At the WC level, TiGeO4 in #109 (remark: doubtful: it includes the strain energy of another functional's geometry) shows an energy of mixing from GeO2 and TiO2 in the P42/mnm structure of 41.55 meV/atom.